When Mg2Rh3As in R-3m is calculated with r2SCAN meta-GGA, the closest Rh–As contact distance is 2.43 angstrom and the closest Mg–Rh contact distance is 2.80 angstrom.